RPBE run on regular Ga-O bond near the interface of Al2O3 on GaN(0001), 0.1 Å into the amorphous Al2O3 from interface 1, the Ga face, (0001), of GaN against Al2O3, total charge 0, reaction: Ga-O + H2 → Ga-H + H-O (remark: one path at one site in one model; not checked against measurements) finished: Ea,fwd = 0.91 eV, reverse activation energy = 0.12 eV, energy of the final state relative to the initial state = 0.79 eV